{"compound": "LiSn", "space_group": "I2_13, no. 199", "method": "anisotropic Eliashberg theory in r2SCAN", "superconducting temperature by anisotropic Eliashberg theory in r2SCAN [K]": 2.5}